Computed values

At the r2SCAN meta-GGA level, the (121) orthorhombic RhLaO3 surface shows a γ_surf of 1.52 J m-2. According to r2SCAN meta-GGA, the (010) orthorhombic W3Zr2Si4 surface in Pnma has a γ_surf of 1.99 J m-2. At the r2SCAN meta-GGA level, the (001) orthorhombic SnMgN2 surface (remark: may be polar) shows a γ_surf of 1.63 J m-2. At the r2SCAN+rVV10 level, the (301) tetragonal AlAgSiSe4 surface in I-4 shows a γ_surf of 0.61 J m-2. According to r2SCAN+rVV10, the (111) cubic BiInLi2 surface in Fm-3m has a γ_surf of 0.56 J m-2. At the r2SCAN meta-GGA level, the (210) A15 SnMo3 surface in Pm-3n shows a γ_surf of 2.35 J m-2. According to r2SCAN+rVV10, the (100) monoclinic Mg2BaS3 surface in C2/m has a γ_surf of 0.50 J m-2. According to r2SCAN meta-GGA, the (10-10) D019 Ir3W surface has a γ_surf of 3.07 J m-2.